At the r²SCAN level, Ge2Na3P3Sn (space group Cm, No. 8) shows a net moment of 0.00 μB/atom.
At the r²SCAN level, HfZr4N6 (space group Cmcm) shows an energy of formation of -1.84 eV/atom.
According to r²SCAN, CoO4RhTl (space group P2_1/m, No. 11) has a volume of 13.6 Å³/atom.
At the r2SCAN+rVV10 level, AgGeS4TlZn (space group I-4, No. 82) shows a density of 5.39 g/cm³, an energy above competing phases of 47 meV/atom and a cohesive energy of 3.45 eV/atom.
At the r2SCAN+rVV10 level, Al7Sb3Te7 (space group R3, No. 146) shows a density of 4.33 g/cm³ and a cohesive energy of 3.43 eV/atom.
According to r²SCAN, CuInS3U (space group Cmcm, No. 63) has a density of 5.97 g/cm³, an energy above competing phases of 50 meV/atom and a cohesive energy of 4.55 eV/atom.
At the HSE level, Mg4O5V (space group R-3m, No. 166) shows a computed least direct gap of 3.44 eV.
According to r2SCAN+D4, chair graphane (CH) has a net moment of 0.00 μB/atom.
According to r²SCAN, KVO3·H2O (space group Pna2_1, No. 33) has a shear modulus of 16 GPa and a Young's modulus of 40 GPa.
According to OFR2, W2Zn (space group Cmme) has a net moment of 0.00 μB/atom.
At the r2SCAN+rVV10 level, InMgSbTe (space group Pca2_1, No. 29) shows a shear modulus of 16 GPa and a Young's modulus of 43 GPa.
According to r2SCAN+rVV10, As5Ba2In5 (space group Pnma, No. 62) has a net moment of 0.00 μB/atom.
According to r2SCAN+rVV10, Ga15PbSb15Sn (space group R3m, No. 160) has a density of 5.71 g/cm³, an energy above competing phases of 25 meV/atom and a cohesive energy of 3.09 eV/atom.
At the r²SCAN level, Ir23La6Nd4 (space group P-3m1, No. 164) shows a volume of 18.7 Å³/atom.
At the r²SCAN level, BaP4Rh2 (space group I4/mmm, No. 139) shows a net moment of 0.00 μB/atom.
According to r²SCAN, C9RbTa9 (space group P4/mmm, No. 123) has a volume of 12.6 Å³/atom.
At the r²SCAN level, Ba3La2Sc5O13 (space group P4/mmm) shows a volume of 14.8 Å³/atom.
At the r²SCAN level, C4Sn3Ta2Ti4 (space group P6_3/mmc, No. 194) shows an energy of formation of -0.72 eV/atom.
According to r²SCAN, CSi3Ta3V2 (space group P6_3/mcm, No. 193) (remark: the magnetic order is undecided) has a net moment of 0.00 μB/atom.
At the DD-RSH-CAM with spin-orbit coupling level, MgMoN2 (space group P63/mmc) shows a computed band gap of 1.28 eV.
According to the study of adsorption in the RPA (on RPBE's orbitals and structures), PtSnTb2 (010) (space group P2_1/m, No. 11) has an energy of CO on one atom less that at its best other site, in the RPA of 0.57 eV.
At the r²SCAN level, scandium niobate (ScNbO4) (space group Cmcm, No. 63) shows a density of 3.94 g/cm³, an energy above competing phases of 139 meV/atom and a cohesive energy of 6.86 eV/atom.
At the GGA-PBEsol level, the (001) surface of Y5NiBi2 (space group Pnma) (no spin) shows a surface energy of 0.88 J/m2.
At the r²SCAN level, the (001) surface of LaPrNi8Ru2 (space group Pmm2) shows a surface energy of 1.59 J/m2.